Computed values

rev-vdW-DF2 gives NpS<sub>2</sub> [P4/nmm] a density of electronic states g(E) within roughly 0.4 eV on either side of the Fermi level of 1.859 states/eV per atom, a spin polarisation of the electronic states near the Fermi level of 84.07 % and a maximum site-projected spin moment of 3.517 μ_B. r²SCAN predicts that Ag substituting for In (14-fold site) in SrCaLa2In4 [R-3m] (1 in 16) has a density of electronic states g(E) within roughly 0.4 eV on either side of the Fermi level of 0.618 states/eV per atom. r²SCAN+SOC gives the point defect Sr<sub>La</sub> in La<sub>2</sub>Au<sub>2</sub>Ga [P4/mbm] (1 in 12) a density of electronic states g(E) within roughly 0.4 eV on either side of the Fermi level of 0.648 states/eV per atom. OFR2 gives Si substituting for Al (next to 4 Al, 2 Mo and 6 Ti) in Ti4MoAl3 [Cm] (1 in 15) a density of electronic states g(E) within roughly 0.4 eV on either side of the Fermi level of 0.821 states/eV per atom.